| Compound | Theory | Remark | Eth (thermochemical, 0 K) [eV] |
|---|---|---|---|
| the gas-phase ion-pair formation e⁻ + Fe(CO)3 → Fe(CO)2⁻ + CO⁺ + e⁻ | B2GP-PLYP-D3(BJ)//ωB97X-D3(BJ) | not checked against measurements; spin-contaminated; a ground state's spin is unsure | 15.22 |
| dissociative electron ionisation of an isolated GeOI molecule into GeO⁺, atomic iodine and 2 outgoing electrons | CCSD(T)//ωB97X-D3(BJ) | not checked against measurements | 11.25 |